Computed values

Task: estimate the HSE06 result for InAl2BN4 (P-42m, tetragonal) (+1% biaxial strain in the (001) plane).
Answer: calculated direct gap E_g,dir 3.203 eV

Q: What does MS0 give for KAuCl2 (P63/mmc, hexagonal)?
A: The calculated direct gap E_g,dir is 4.076 eV.

Q: What does r2SCAN0 give for InGa4P4Sb (R3m, rhombohedral)?
A: The calculated direct gap E_g,dir is 1.375 eV.

Q: What does r2SCAN+D3(BJ) give for W3MoS3Se5 (P3m1, trigonal) (+1% biaxial strain in the (0001) plane)?
A: The calculated direct gap E_g,dir is 0.830 eV.

Task: estimate the SCAN0 result for Ag2ZnHfTe4 (I-42m, tetragonal).
Answer: calculated direct gap E_g,dir 2.496 eV

Task: estimate the DD-r2SCANH result for Sr2SSe (R3m, rhombohedral).
Answer: calculated direct gap E_g,dir 4.387 eV

Q: What does HSE06+D3 give for NBrCl (P-1, triclinic)?
A: The calculated direct gap E_g,dir is 3.310 eV.

Task: estimate the HSE06 result for Al2PAs (R-3m) (on the lattice of Ga2PAs).
Answer: calculated direct gap E_g,dir 1.238 eV

Task: estimate the PBEsol result for TlAsSe2 (R3m).
Answer: calculated direct gap E_g,dir 0.290 eV

Q: What does rSCAN give for NaHBrI (Pm, monoclinic)?
A: The calculated direct gap E_g,dir is 4.076 eV.

Task: estimate the r2SCAN+D3(BJ) result for TiTeSe2S2 (P-1, triclinic) (on the lattice of HfTeSe2S2).
Answer: calculated direct gap E_g,dir 0.270 eV

Q: What does PBEsol0 give for PbMgS2 (R-3m)?
A: The calculated direct gap E_g,dir is 2.564 eV.